crystal & symmetry & theory & result \\
\hline
AlCa2Si & Amm2 & DFT-r2SCAN & position of the reflectivity dip 500 nm; reflectivity at the bottom of the spectral dip 36 % \\
AgAu6Ba2Ga & R-3m & DFT-r2SCAN & worst-axis resistivity scaling figure of merit ρ0 × λ 39.9 ×10⁻¹⁶ Ω m² \\
NbO6ScSr2 & P21/c & DFT-r2SCAN & band gap pressure coefficient 16.9 meV/GPa; calculated slope of Eg versus the natural logarithm of volume -2.74 eV; calculated dE_g^dir/d ln V -2.81 eV; inverse volume compressibility 162 GPa \\
AlCuPdTi & F-43m & DFT-r2SCAN & ε2 at 3 eV excluding the intraband (Drude) term 11; ε2 at 5 eV excluding the intraband (Drude) term 13 \\